First-principles data

According to HSE06, K₂B₄BiPO₁₂ [#2] has a P–neighbour distance averaged over the 6 closest atoms of 1.708 Å.
According to r²SCAN, Sc8As4SbPSe2 [C2/m] has a P–neighbour distance averaged over the 6 closest atoms of 2.725 Å and a Sb–neighbour distance averaged over the 6 closest atoms of 2.831 Å.